Computed values

* (101)-oriented alpha-cristobalite SiO2 with 4.9 Q3 Si-OH surface sites per nm², band of the symmetric Hf-O stretch of O bonded to C and Hf (mixed with the O-C stretch of CH3 bonded to O; one mode per cell) at the reacting site before the step O-Hf(OMe)3* + H2O → O-Hf(OH)(OMe)2* + MeOH (earlier: Hf(OMe)4 monomer binds at O-H and loses OMe as MeOH), lateral cell size 1.6 nm²: r²SCAN+rVV10 (remark: such values missed their lab check in r2SCAN+rVV10; less sure, as it couples to atoms that were held) wave number (harmonic) 504 cm⁻¹, ν̃_harm with H replaced by ²H 479 cm⁻¹